{"compound": "SnSi2", "space_group": "P6/mmm, #191", "method": "DFT (LDA)", "remark": "doubtful: it includes the strain energy of another functional's geometry", "ΔH_f [eV per atom]": 0.38}
{"compound": "WMo3", "space_group": "P21/m", "method": "rSCAN", "remark": "doubtful: it includes the strain energy of another functional's geometry", "ΔH_f [eV per atom]": 0.37}
{"compound": "BaHfPb2O6", "space_group": "P4mm", "method": "DFT-r2SCAN", "ΔH_f [eV per atom]": -2.37}
{"compound": "CuCa2BaSi2O8", "space_group": "P-3m1, #164", "method": "revTPSS", "ΔH_f [eV per atom]": -2.63}
{"compound": "La5Ga4", "space_group": "C2/m", "method": "DFT-r2SCAN", "ΔH_f [eV per atom]": -0.61}
{"compound": "Ge2TiCl7F", "space_group": "Cm", "method": "DFT-r2SCAN", "remark": "doubtful: it includes the strain energy of another functional's geometry", "ΔH_f [eV per atom]": -1.47}
{"compound": "PdCoY2Si2", "space_group": "Pmmn, #59", "method": "DFT-PBE", "ΔH_f [eV per atom]": -0.85}
{"compound": "GeSc2Te4", "space_group": "I-4, #82", "method": "DFT-PBEsol", "ΔH_f [eV per atom]": -0.57}